Calculated properties

WMoS2Se2 (space group #187), [1-100] axis strained uniaxially by +0.5% / PBE / mean electron mass 0.63 m_e
La2Y3LuO9 (space group #8), under biaxial strain of -3% in the (100) plane / PBE / mean electron mass 1.14 m_e
boron nitride (space group #194), +1% biaxial strain in (0001), no Poisson relaxation / vdW-DF-C09 / mean electron mass 0.54 m_e
SnSiO4 (space group #3), [010] axis strained uniaxially by -2% / PBEsol / mean electron mass 0.45 m_e
InAgBr2 (space group R3m) / PBEsol (remark: doubtful) / mean electron mass 0.62 m_e
GeSnO3 (space group Amm2) / PBE / mean electron mass 0.36 m_e
PbCdS2 (space group #160) / r2SCAN / mean electron mass 0.73 m_e
Mo2SSe3, sheet / PBE / mean electron mass 0.54 m_e
YAlO3 (space group Imma), +2% biaxial strain in the (001) plane / PBEsol / mean electron mass 0.80 m_e
CdCoF4 (space group #65) / PBE+U / mean electron mass 0.47 m_e
TaNb2VO10 (space group #81) / PW91 (remark: doubtful) / mean electron mass 1.06 m_e
InGa3N4 (space group #6), [010] axis strained uniaxially by -2% / LDA / mean electron mass 0.10 m_e
AgGaSeTe (space group #9) / GLLB-SC / mean electron mass 0.07 m_e
ZrHf3O8 (space group #65), strained +5.4% in shear between [001] and [100] / PBE / mean electron mass 0.84 m_e
SnGeSi14 (space group #111) / WC (remark: doubtful: the gap is so narrow that the bands may be inverted) / mean electron mass 0.27 m_e
BeCd2ZnSe4 (space group Pmm2) / PBEsol / mean electron mass 0.11 m_e
3R-molybdenum disulfide (space group #160), under biaxial strain of -1% in the (0001) plane / PBE / mean electron mass 0.57 m_e; vs measured: MoS2 (P63/mmc): electron mass 0.85 m_e (approximate, electron-doped surface layer, density of order 1e13 cm-2, ARPES)
Pb3ZnSe4 (space group #166) / PBE (remark: doubtful: the gap is so narrow that the bands may be inverted) / mean electron mass 0.20 m_e
Pb2SbNbO6 (space group #38), +2.4% biaxial strain in (001), no Poisson relaxation / PBEsol (remark: doubtful) / mean electron mass 0.58 m_e
tin selenide (space group #63), [100] axis strained uniaxially by -1.5% / rVV10 / mean electron mass 0.23 m_e
Sc3In2N5 (space group #12) / LDA / mean electron mass 0.50 m_e
BiAsO4 (space group I41/a), -1% biaxial strain in the (001) plane / PBE / mean electron mass 0.59 m_e
SrPbSe2 (space group #166) / PBEsol / mean electron mass 0.20 m_e
HfMoO5 (space group #31), [010] axis strained uniaxially by +1.2% / PBE / mean electron mass 1.18 m_e